DFT results

When a neutral H interstitial defect (H_i) in Ga6Sr (P4/mmm) (28-atom supercell, Sr-rich conditions) is calculated with r2SCAN+SOC, the energy of formation is 1.68 eV.
When a neutral Ca-site vacancy (V_Ca) (next to 7 Au, 1 Ca and 6 Sn) in Sn2Au3Ca2 (C2/m) (supercell size: 42 atoms, reference: pure elements) is calculated with PET-MAD-S 1.6 (machine-learned potential), the energy of formation is 2.69 eV.
We ran r2SCAN on a neutral Ga vacancy in Sc2ZrGaN (P4/mmm) (40-atom cell, from the pure elements) and found that its energy of formation is 3.95 eV.
When neutral antisite Zr on the Rh sublattice (Zr_Rh) in AlPdRhZr (I-4m2) (supercell size: 32 atoms, reference: pure elements) is calculated with r2SCAN, the energy of formation is 2.54 eV.
We ran LDA on a neutral O-site vacancy (V_O) (next to 1 Ir) in Bi2IrLiO6 (R3) (supercell size: 30 atoms, reference: pure elements) (remark: doubtful: it includes the strain energy of another functional's geometry) and found that its energy of formation is 3.69 eV.
We ran MS-B86bl on neutral antisite P on the Sn sublattice (P_Sn) (3-fold site) in Sn3P4 (R-3m) (28-atom supercell, Sn-rich conditions) (remark: doubtful: it includes the strain energy of another functional's geometry) and found that its energy of formation is 0.66 eV.
When the neutral Bi self-interstitial (Bi_i) in Bi2Rh2Y (Pmmn) (supercell size: 30 atoms, reference: pure elements) is calculated with PET-MAD-S 1.6 (machine-learned potential), the energy of formation is 2.00 eV.
When neutral antisite S on the Cu sublattice (S_Cu) in Cu2SrGeS4 (P3_221) (supercell size: 24 atoms, reference: pure elements) is calculated with r2SCAN+SOC, the energy of formation is 1.73 eV.
When a neutral Zn-site vacancy (V_Zn) (8-fold site) in SnZn3Pt4Ca2 (P-4m2) (supercell size: 30 atoms, reference: pure elements) is calculated with PET-MAD-S 1.6 (machine-learned potential), the energy of formation is 1.30 eV.
We ran PBEsol on a neutral Pt-site vacancy (V_Pt) (site 3 of 3) in Pt8Sc2As (P4/mmm) (supercell size: 33 atoms, reference: pure elements) and found that its energy of formation is 1.33 eV.
We ran r2SCAN on a neutral N-site vacancy (V_N) (next to 1 In and 5 Sc) in In3Sc4YN8 (C2/m) (supercell size: 32 atoms, reference: pure elements) and found that its energy of formation is 3.63 eV.
We ran optPBE-vdW on neutral antisite Si on the Cu sublattice (Si_Cu) in ordered Ba0.5Ca0.5CuSi (P-3m1) (supercell size: 24 atoms, reference: pure elements) (remark: doubtful: it includes the strain energy of another functional's geometry) and found that its energy of formation is -0.79 eV.
When a neutral Cd-site vacancy (V_Cd) in CdO (I4/m) (24-atom supercell, Cd-rich conditions) is calculated with r2SCAN, the energy of formation is 5.06 eV.
We ran r2SCAN-L on a neutral vanadium-site vacancy (v_V) (next to 2 Pd and 12 V) in PdV7 (I4/mmm) (32-atom supercell, V-rich conditions) (remark: doubtful: it includes the strain energy of another functional's geometry) and found that its energy of formation is 2.65 eV.
We ran r2SCAN on a neutral Cu-on-Rh antisite in Rh2CuAl (P4/mmm) (32-atom cell, from the pure elements) and found that its energy of formation is 0.46 eV.
We ran r2SCAN+rVV10 on a neutral Pd-site vacancy (V_Pd) (site 1 of 2) in Pd4FeTi (Cmmm) (supercell size: 36 atoms, reference: pure elements) (remark: doubtful: it includes the strain energy of another functional's geometry) and found that its energy of formation is 2.13 eV.
We ran WC on a neutral H interstitial defect (H_i) in PdSrF6 (R-3) (supercell size: 32 atoms, reference: pure elements) (remark: doubtful: it includes the strain energy of another functional's geometry) and found that its energy of formation is -1.08 eV.
When the neutral La self-interstitial (La_i) in NiLaO6At (P312) (supercell size: 27 atoms, reference: pure elements) is calculated with r2SCAN (remark: doubtful), the energy of formation is -4.53 eV.
We ran HSE06 on a neutral Sb-site vacancy (V_Sb) (5-fold site) in Rh4YSr2Sb3 (P-4m2) (supercell size: 30 atoms, reference: pure elements) (remark: doubtful: it includes the strain energy of another functional's geometry) and found that its energy of formation is 3.60 eV.
We ran r2SCAN+SOC on the neutral La self-interstitial (La_i) in Al11FeLa (P-1) (supercell size: 26 atoms, reference: pure elements) (remark: doubtful: it includes the strain energy of another functional's geometry) and found that its energy of formation is 4.68 eV.
When neutral antisite Nb on the Ru sublattice (Nb_Ru) in IrRuMnNb (F-43m) (supercell size: 32 atoms, reference: pure elements) is calculated with HSE06 (remark: doubtful: it includes the strain energy of another functional's geometry), the energy of formation is 1.28 eV.
We ran r2SCAN on a neutral W-site vacancy (V_W) (next to 1 Ga and 9 Si) in GaW2Si3 (P4mm) (supercell size: 24 atoms, reference: pure elements) and found that its energy of formation is 3.74 eV.
When a neutral Al-on-Ga antisite (site 1 of 2) in Ga2AlP3 (Cc) (48-atom cell, from the pure elements) is calculated with r2SCAN, the energy of formation is -0.44 eV.
We ran OFR2 on a neutral Se interstitial in NbMo3Se6Te2 (P3m1) (36-atom cell, from the pure elements) (remark: doubtful: it includes the strain energy of another functional's geometry) and found that its energy of formation is 1.15 eV.